{"formula": "K2Li2SeS", "sg": "Imma, orthorhombic", "xc": "PBEsol", "remark": "doubtful", "orientationally averaged effective hole mass (harmonic average) [m₀]": 1.028}